Simulation summary

[PBE+U] LiScV2O7 [C2]: cell parameter a = 7.123 angstrom, lattice parameter b = 8.602 angstrom, c lattice constant = 5.020 angstrom, β (conventional cell) = 105.2 degrees
[PBEsol] RuWO4 [No. 65]: atomic volume = 11 Å³/atom